According to r²SCAN, AlRhAgPt (space group Pmmm, no. 47) has a formation energy of -0.41 eV atom⁻¹.
At the PBEsol level, marcasite-type RuP$_2$ (space group Pnnm, no. 58) (-1.5% biaxial strain in the (100) plane) (remark: without LO-TO splitting) shows a highest Γ-point phonon frequency of 523 cm^-1.
According to r²SCAN, Nb$_2$CN (space group P4/nmm, no. 129) (-0.8% uniaxial strain along [001]) has a density of electronic states g(E) within roughly 0.2 eV on either side of the Fermi level of 0.402 states/eV per atom, an E$_{strained}$ − E$_{unstrained}$ of 1.546 meV/atom and a uniaxial stress σ (positive in tension) of -5.200 GPa.
According to LDA, PbMgO$_2$ (space group P4mm, no. 99) has an effective mass of electrons of 0.31 mₑ.
At the rev-vdW-DF2 level, CuGeO2 (space group Cm) shows a D$_{calc}$ of 5.955 g/cm^3, a nearest-neighbor distance averaged over all atoms of 1.942 Å, a lattice constant a of 4.999 Å, a b lattice parameter of 4.229 Å, a cell parameter along the c axis of 9.206 Å and a cell angle beta (conventional cell) of 105.5 degrees.
At the rev-vdW-DF2 level, Al$_3$B$_3$N$_5$As (space group P3m1, no. 156) (on the lattice of Ga3B3N5As) shows a nearest-neighbor distance averaged over all atoms of 1.738 Å and an average distance from the Al site to its first coordination shell of 1.823 Å.
At the MACE-MPA-0 (machine-learned potential) level, ordered SnS$_{0.5}$Se$_{0.5}$ (space group R$\bar{3}$m, no. 166) shows an atomic volume of 26.4 Å³ per atom.
According to PBE, τ-Al$_3$Ni$_{20}$B$_6$ has a formation energy of -0.40 eV atom⁻¹.
At the r²SCAN level, tetrataenite (FeNi) (+1% uniaxial strain along [001]) shows a density of electronic states g(E) within roughly 0.2 eV on either side of the Fermi level of 0.607 states/eV per atom, an average electron speed at the Fermi level of 5.016 10⁵ m/s, a spin polarization ratio near the Fermi energy of -52.02 %, a highest spin moment of any atom of 2.906 μ_B, an E$_{strained}$ − E$_{unstrained}$ of 0.389 meV/atom and a uniaxial stress σ (positive in tension) of 1.671 GPa. Measurements on unstrained Fe0.5Ni0.5 (alloy, Fm-3m) find an ordered moment of 2.6 μB (for Fe, neutron diffraction and magnetometry).
According to MS2, Sc$_2$GeSnO$_7$ (space group Cm, no. 8) (remark: doubtful: it includes the strain energy of another functional's geometry) has a formation energy of -2.55 eV atom⁻¹.
According to revPBE+D3(BJ), wurtzite AlP has a computed band gap E$_g$ of 2.02 eV. In the lab, AlP (F-43m) shows a band gap of 2.45 eV (300 K).
At the PET-OMat-S+D3(BJ) (machine-learned potential) level, VNa$_2$NO$_6$ (space group R32, no. 155) shows an atomic volume of 13.8 Å³ per atom.
At the WC level, ZnMn (space group Pm$\bar{3}$m, no. 221) (+2% biaxial strain in the (110) plane) shows a net magnetic moment μ of 1.44 μB/atom.
According to MACE-MPA-0 (machine-learned potential), ordered In$_{0.4}$Ga$_{0.6}$As (space group I$\bar{4}$m2, no. 119) has a min. optical phonon freq. at Γ (imag. as negative) of 48.20 cm^-1.
According to rev-vdW-DF2, MgPbSSe (space group P6$_3$mc, no. 186) has a D$_{calc}$ of 5.209 g/cm^3, a nearest-neighbor distance averaged over all atoms of 2.608 Å, a lattice constant a of 4.052 Å, a cell parameter along the c axis of 15.36 Å and an average distance from the Mg site to its 4 nearest neighbors of 2.513 Å.
According to r²SCAN, C49 TiSi$_2$ (space group Cmcm, no. 63) (+1.5% biaxial strain in the (010) plane) has a density of electronic states g(E) within roughly 0.2 eV on either side of the Fermi level of 0.262 states/eV per atom.